{"formula": "gas-phase ligand exchange CrO2Cl2 + Al(N(CH3)2)3 → CrO2(N(CH3)2)Cl + Al(N(CH3)2)2Cl", "xc": "ωB97X-D3(BJ)", "S(products) − S(reactants) at 298 K and 1 bar [J/(mol K)]": 22.1, "ZPE contribution to the enthalpy of reaction [kJ/mol]": 1.5}
{"formula": "gas-phase protolysis Ir(acac)(cod) + HCOOH → Ir(HCOO)(cod) + Hacac", "case": "Hacac: acetylacetone (enol), acac: acetylacetonate, cod: 1,5-cyclooctadiene", "xc": "ωB97X-D3(BJ)", "S(products) − S(reactants) at 298 K and 1 bar [J/(mol K)]": 18.1, "ZPE contribution to the enthalpy of reaction [kJ/mol]": -0.9}
{"formula": "the gas-phase abstraction SiCl(CH3)3 + SiCl3 → Si(CH3)3 + SiCl4", "xc": "ωB97X-D3(BJ)", "S(products) − S(reactants) at 298 K and 1 bar [J/(mol K)]": -13.7, "ZPE contribution to the enthalpy of reaction [kJ/mol]": -1.3}
{"formula": "gas-phase protonolysis VOCl₃ + (CH₃)₃CNH₂ → VO((CH₃)₃CNH)Cl₂ + HCl", "xc": "ωB97X-D3(BJ)", "S(products) − S(reactants) at 298 K and 1 bar [J/(mol K)]": -23.1, "ZPE contribution to the enthalpy of reaction [kJ/mol]": -11.3}
{"formula": "gas-phase formation of HfH₄ and CH₃OH from HfH₃(CH₃O) and H₂ by protonolysis", "xc": "ωB97X-D3(BJ)", "S(products) − S(reactants) at 298 K and 1 bar [J/(mol K)]": 19.1, "ZPE contribution to the enthalpy of reaction [kJ/mol]": 13.0}
{"formula": "the gas-phase insertion BBr3 + SiHCl → BBr2SiHBrCl", "xc": "ωB97X-D3(BJ)", "S(products) − S(reactants) at 298 K and 1 bar [J/(mol K)]": -152.5, "ZPE contribution to the enthalpy of reaction [kJ/mol]": 11.1}
{"formula": "gas-phase ligand exchange Rh(hfac)(CO)2 + SiH(CH3)3 → RhH(CO)2 + Si(CH3)3(OC(CF3)(CHC(CF3)(O)))", "case": "hfac: hexafluoroacetylacetonate", "xc": "ωB97X-D3(BJ)", "S(products) − S(reactants) at 298 K and 1 bar [J/(mol K)]": 43.8, "ZPE contribution to the enthalpy of reaction [kJ/mol]": -6.7}
{"formula": "gas-phase formation of B(OCH₃)₃ and HCl from BCl(OCH₃)₂ and CH₃OH by protonolysis", "xc": "ωB97X-D3(BJ)", "S(products) − S(reactants) at 298 K and 1 bar [J/(mol K)]": -32.3, "ZPE contribution to the enthalpy of reaction [kJ/mol]": -6.8}
{"formula": "gas-phase reaction HfCpCl3 + Si(NH2)(OSiH3)3 → Hf(NHSi(OSiH3)3)CpCl2 + HCl", "case": "second reactant: a molecular model of an amino group on oxide; surface modeled: silicon oxynitride", "xc": "ωB97X-D3(BJ)", "remark": "the new group bends back onto the metal, which a surface may not allow", "S(products) − S(reactants) at 298 K and 1 bar [J/(mol K)]": -88.0, "ZPE contribution to the enthalpy of reaction [kJ/mol]": -7.1}
{"formula": "gas-phase reaction Rh(C₂H₄)₂(acac) + SiH₂Cl₂ → RhH(SiHCl₂)(C₂H₄)₂(acac)", "case": "acac: acetylacetonate", "xc": "ωB97X-D3(BJ)", "remark": "a species has a lower, rearranged form", "S(products) − S(reactants) at 298 K and 1 bar [J/(mol K)]": -164.9, "ZPE contribution to the enthalpy of reaction [kJ/mol]": 4.9}
{"formula": "gas-phase formation of In(NH₂)₃ and HF from In(NH₂)₂F and NH₃ by protonolysis", "xc": "ωB97X-D3(BJ)", "S(products) − S(reactants) at 298 K and 1 bar [J/(mol K)]": -10.0, "ZPE contribution to the enthalpy of reaction [kJ/mol]": -6.4}
{"formula": "the gas-phase protolysis Rh(EtCp)(chd) + HI → Rh(chd)I + EtCpH", "case": "EtCpH: 1-ethylcyclopentadiene, chd: 1,3-cyclohexadiene", "xc": "ωB97X-D3(BJ)", "S(products) − S(reactants) at 298 K and 1 bar [J/(mol K)]": 52.1, "ZPE contribution to the enthalpy of reaction [kJ/mol]": 10.1}
{"formula": "the gas-phase reaction Ca(C5Me5)2 → Ca(C5Me5) + C5Me5", "xc": "PBE0-D3(BJ)", "remark": "not checked against measurements", "reaction entropy at a temperature of 298 K and a pressure of 1 bar [J/(mol K)]": 168}
{"formula": "gas-phase oxidative addition Cu(hfac) + N2H4 → Cu(hfac)(NH2)2", "case": "hfac: hexafluoroacetylacetonate", "xc": "ωB97X-D3(BJ)", "S(products) − S(reactants) at 298 K and 1 bar [J/(mol K)]": -170.4, "ZPE contribution to the enthalpy of reaction [kJ/mol]": 0.0}